DFT results

At the r2SCAN meta-GGA level, a periodically ordered alloy containing 1 S_P per 8 P lattice sites in InP (indium phosphide) in F-43m (cell formula In$_{8}$P$_{7}$S, SG F-43m, charge 0) (remark: good to about 1 Å³) shows a volume change per S atom relative to the pure host of 7.5 Å³.